Within DFT-PBEsol, the cadmium impurity atom on the (111) facet of Ni (No. 225) (Cd adatom at an fcc hollow site on the terrace, unreconstructed vicinal (557) surface, A-type steps, terrace width 12.0 Å, one Cd per 7.3 Å of step length) (remark: converged only to about 0.04 eV) is found to have a WF shift vs. the pristine surface of -0.59 eV.